Computed values

vanadium tetrachloride (VCl4) (I222)
functional: r²SCAN+U+rVV10
remark: the magnetic order is undecided
net magnetic moment: 0.20 μB per atom